Calculated properties

Within r²SCAN, YScZr₂ [No. 38] is found to have a 450 nm reflectance of 60 %, a 550 nm reflectance of 61 %, a 633 nm reflectance of 59 % and a 650 nm reflectance of 57 %.
Within r²SCAN, L10 NiCu [No. 123] is found to have a 450 nm reflectance of 56 %, a 550 nm reflectance of 60 %, a 633 nm reflectance of 61 % and a 650 nm reflectance of 61 %.
Zr₂IrSi₂ [No. 12] was studied in r²SCAN, where its 450 nm reflectance equals 48 %, its 550 nm reflectance equals 48 %, its 633 nm reflectance equals 51 % and its 650 nm reflectance equals 50 %.
BaSrAuGeSi₂ [No. 69] was studied in r²SCAN, where its 450 nm reflectance equals 41 %, its 550 nm reflectance equals 44 %, its 633 nm reflectance equals 42 % and its 650 nm reflectance equals 41 %.
Ti₂TaAg [No. 123] was studied in r²SCAN, where its 450 nm reflectance equals 55 %, its 550 nm reflectance equals 60 %, its 633 nm reflectance equals 64 % and its 650 nm reflectance equals 65 %.
Sr₃Cu₂Ge₃ [No. 63] was studied in r²SCAN, where its 450 nm reflectance equals 41 %, its 550 nm reflectance equals 45 %, its 633 nm reflectance equals 43 % and its 650 nm reflectance equals 43 %.
Within r²SCAN, Hf₄AgSi₄ [No. 12] is found to have a 450 nm reflectance of 46 %, a 550 nm reflectance of 48 %, a 633 nm reflectance of 50 % and a 650 nm reflectance of 51 %.
Within r2SCAN+rVV10, CaLaBi [No. 139] is found to have a 450 nm reflectance of 39 %, a 550 nm reflectance of 36 %, a 633 nm reflectance of 31 % and a 650 nm reflectance of 30 %.
Within r2SCAN+rVV10, PdTe2 [P-3m1] is found to have a 450 nm reflectance of 74 %, a 550 nm reflectance of 79 %, a 633 nm reflectance of 78 % and a 650 nm reflectance of 78 %.
Within r²SCAN, CaLaPt₄Sn₂ [No. 187] is found to have a 450 nm reflectance of 40 %, a 550 nm reflectance of 45 %, a 633 nm reflectance of 51 % and a 650 nm reflectance of 53 %.
Within r²SCAN, Pd₈Au₂Se [No. 44] is found to have a 450 nm reflectance of 55 %, a 550 nm reflectance of 57 %, a 633 nm reflectance of 62 % and a 650 nm reflectance of 62 %.
Ti₂Pd₉Te [No. 123] was studied in r²SCAN, where its 450 nm reflectance equals 58 %, its 550 nm reflectance equals 63 %, its 633 nm reflectance equals 62 % and its 650 nm reflectance equals 61 %.
Within r2SCAN+rVV10, CaBi₄ [No. 15] is found to have a 450 nm reflectance of 63 %, a 550 nm reflectance of 64 %, a 633 nm reflectance of 64 % and a 650 nm reflectance of 64 %.
Y₃Ir₂Si₃ [No. 63] was studied in r²SCAN, where its 450 nm reflectance equals 40 %, its 550 nm reflectance equals 42 %, its 633 nm reflectance equals 45 % and its 650 nm reflectance equals 45 %.
RbNi₂F₆ [No. 227] was studied in r2SCAN+U, where its 450 nm reflectance equals 4 %, its 550 nm reflectance equals 2 %, its 633 nm reflectance equals 1 % and its 650 nm reflectance equals 1 %.
Within r²SCAN, BaCaAg₂ [No. 123] is found to have a 450 nm reflectance of 54 %, a 550 nm reflectance of 46 %, a 633 nm reflectance of 43 % and a 650 nm reflectance of 42 %.
Within r2SCAN+rVV10, ZrSnSe₄ [No. 31] is found to have a 450 nm reflectance of 32 %, a 550 nm reflectance of 31 %, a 633 nm reflectance of 33 % and a 650 nm reflectance of 34 %.
Within r²SCAN, LaAuZnGe₂ [No. 119] is found to have a 450 nm reflectance of 54 %, a 550 nm reflectance of 52 %, a 633 nm reflectance of 53 % and a 650 nm reflectance of 53 %.
HfZrPt₂ [No. 38] was studied in r²SCAN, where its 450 nm reflectance equals 47 %, its 550 nm reflectance equals 49 %, its 633 nm reflectance equals 54 % and its 650 nm reflectance equals 54 %.
Within r²SCAN, Mg₃Au₃Zn₂ [No. 71] is found to have a 450 nm reflectance of 82 %, a 550 nm reflectance of 79 %, a 633 nm reflectance of 80 % and a 650 nm reflectance of 81 %.
La₃RhTe₂ [No. 139] was studied in r2SCAN+rVV10, where its 450 nm reflectance equals 32 %, its 550 nm reflectance equals 28 %, its 633 nm reflectance equals 27 % and its 650 nm reflectance equals 27 %.
Within r²SCAN, Ni₄AgZn₅ [No. 123] is found to have a 450 nm reflectance of 41 %, a 550 nm reflectance of 55 %, a 633 nm reflectance of 64 % and a 650 nm reflectance of 65 %.
Within r²SCAN, Nb₂Co₂Au [No. 127] is found to have a 450 nm reflectance of 57 %, a 550 nm reflectance of 55 %, a 633 nm reflectance of 53 % and a 650 nm reflectance of 53 %.
Within r²SCAN, Fe₂NiGa [No. 139] is found to have a 450 nm reflectance of 50 %, a 550 nm reflectance of 56 %, a 633 nm reflectance of 60 % and a 650 nm reflectance of 61 %.